We ran r2SCAN+D3(BJ) on a neutral Cu-on-Al antisite defect in Al4InCuO8 [F-43m, no. 216] (56-atom host supercell) and found that its total magnetic moment per cell is 2 μ_B and its highest spin magnetic moment among all atomic sites is 0.544 μ_B. We ran DFT (r2SCAN) on Al at the Sn position in BiSnRb [P63mc, no. 186] (substitution level 1/8) (remark: doubtful: the moment doesn't fit the electron count, so bands are partly filled on this k-mesh) and found that its total magnetic moment per cell is 0.778 μ_B and its highest spin magnetic moment among all atomic sites is 0.187 μ_B. We ran optB86b-vdW on a neutral In monovacancy (next to 4 P) in Al6In2P5As3 [P3m1, no. 156] (64-atom host supercell) (remark: doubtful: the moment doesn't fit the electron count, so bands are partly filled on this k-mesh) and found that its total magnetic moment per cell is 0.778 μ_B and its highest spin magnetic moment among all atomic sites is 0.232 μ_B. We ran PBEsol+SOC on Te at the Ta position in trirutile VTa2O6 (Te doping level: 25%) (remark: not the ground state) and found that its total magnetic moment per cell is 4.994 μ_B, its highest spin magnetic moment among all atomic sites is 2.143 μ_B and its maximum magnitude of the site-projected orbital moment is 0.075 μ_B. We ran r2SCAN+D3(BJ) on P at the O position in ilmenite-type magnesium metagermanate [R-3, no. 148] (substitution level 1/24) and found that its total magnetic moment per cell is 1 μ_B and its highest spin magnetic moment among all atomic sites is 0.417 μ_B. When Ir at the Ga position in zinc-blende gallium nitride [F-43m, no. 216] (substitution level 1/16) is calculated with r2SCAN+rVV10, the total magnetic moment per cell is 2 μ_B and the highest spin magnetic moment among all atomic sites is 0.894 μ_B. We ran r2SCAN+D3(BJ) on Bi at the Ti position in TiSe2O6 [R3, no. 146] (substitution level 1/4) and found that its total magnetic moment per cell is 1 μ_B and its highest spin magnetic moment among all atomic sites is 0.116 μ_B. We ran DFT (PBEsol) on vanadium at the Cr position in chromium oxide trifluoride (CrOF3) [P41, no. 76] (substitution level 1/8) and found that its total magnetic moment per cell is 7 μ_B and its highest spin magnetic moment among all atomic sites is 0.814 μ_B. When a neutral Se monovacancy (site 5 of 5) in Sn2Zr2S3Se5 [P3m1, no. 156] (36-atom host supercell) is calculated with DFT (r2SCAN) (remark: doubtful: the moment doesn't fit the electron count, so bands are partly filled on this k-mesh), the total magnetic moment per cell is 1.621 μ_B and the highest spin magnetic moment among all atomic sites is 0.299 μ_B. When Co at the Mg position in trirutile-type magnesium tantalate (substitution level 1/4) is calculated with DFT (r2SCAN), the total magnetic moment per cell is 3 μ_B and the highest spin magnetic moment among all atomic sites is 2.639 μ_B. When a neutral N monovacancy in CaSrNI [P63mc, no. 186] (32-atom host supercell) is calculated with DFT (r2SCAN), the total magnetic moment per cell is 1 μ_B and the highest spin magnetic moment among all atomic sites is 0.069 μ_B. When V substituting for Zr (site 2 of 2) in Y4Zr3O12 [P-1] (1 in 6) is calculated with DFT (r2SCAN), the total magnetic moment per cell is 1 μ_B and the highest spin magnetic moment among all atomic sites is 0.833 μ_B. We ran optPBE-vdW on a neutral N monovacancy in HfLaNO2 [I212121, no. 24] (30-atom host supercell) and found that its total magnetic moment per cell is 0.957 μ_B and its highest spin magnetic moment among all atomic sites is 0.162 μ_B. When a neutral Al monovacancy in Al2Fe [Fddd, no. 70] (48-atom host supercell) is calculated with DFT (PBEsol) (remark: doubtful: the moment doesn't fit the electron count, so bands are partly filled on this k-mesh), the total magnetic moment per cell is 2.755 μ_B and the highest spin magnetic moment among all atomic sites is 0.957 μ_B. When Cr at the Ag position in silver aluminum sulfide (AgAlS2) [P3m1, no. 156] (substitution level 1/9) is calculated with r2SCAN+rVV10, the total magnetic moment per cell is 5 μ_B and the highest spin magnetic moment among all atomic sites is 3.970 μ_B. When Si at the Al position in GeAl2O4 [Ama2, no. 40] (substitution level 1/12) is calculated with DFT (LDA), the total magnetic moment per cell is 1 μ_B and the highest spin magnetic moment among all atomic sites is 0.585 μ_B. When Ta at the Y position in 3R-CuYO2 (substitution level 1/7) is calculated with PBEsol+SOC (remark: doubtful: the moment doesn't fit the electron count, so bands are partly filled on this k-mesh), the total magnetic moment per cell is 0.858 μ_B, the highest spin magnetic moment among all atomic sites is 0.488 μ_B and the maximum magnitude of the site-projected orbital moment is 0.009 μ_B. We ran DFT (LDA) on Ti at the Cu position in chalcopyrite CuBS2 (Ti doping level: 25%) (remark: doubtful: the moment doesn't fit the electron count, so bands are partly filled on this k-mesh) and found that its total magnetic moment per cell is 2.579 μ_B and its highest spin magnetic moment among all atomic sites is 1.270 μ_B. When Mn at the Rh position in Ni2RhHf [P4/mmm, no. 123] (substitution level 1/8) is calculated with DFT (PBEsol) (remark: doubtful: two programs disagree under PBEsol), the total magnetic moment per cell is 5.092 μ_B. When Ni at the Ga position in corundum-type gallium oxide (substitution level 1/28) is calculated with DFT (r2SCAN), the total magnetic moment per cell is 3 μ_B and the highest spin magnetic moment among all atomic sites is 2.025 μ_B. When a neutral Y monovacancy in YLiPo2 [R-3m, no. 166] (28-atom host supercell) is calculated with hybrid DFT (HSE06) (remark: doubtful), the total magnetic moment per cell is 1 μ_B. When Pb at the vanadium position in paramontroseite vanadium dioxide (Pb doping level: 12.5%) is calculated with hybrid DFT (HSE06), the total magnetic moment per cell is 5 μ_B and the highest spin magnetic moment among all atomic sites is 0.904 μ_B. When Cu substituting for Zn (site 1 of 2) in HgZn2S3 [R3m] (1 in 8) is calculated with optB88-vdW (remark: doubtful: the moment doesn't fit the electron count, so bands are partly filled on this k-mesh), the total magnetic moment per cell is 0.539 μ_B and the highest spin magnetic moment among all atomic sites is 0.137 μ_B. When a substitutional Sn atom in nickel (Ni) (substitution level 1/27) is calculated with DFT (PBEsol) (remark: doubtful), the total magnetic moment per cell is 14.09 μ_B.